DFT-r2SCAN predicts that an O atom (bonded to 2 In and 2 Zn; 3.30 Å from the defect) at an O vacancy (charge +2; the missing O was bonded to 3 In; nearest metals In at 2.3 Å, In at 2.4 Å, In at 3.0 Å, Ga at 3.5 Å and In at 3.6 Å) in low-density amorphous InGaZnO4 (5.53 g/cm³) (remark: such values missed their lab check; a learned potential made the glass; includes a lasting rearrangement of the glass) has an electric quadrupole coupling constant C_Q of the O-17 nucleus of 1.07 MHz and an EFG asymmetry parameter η of 0.39.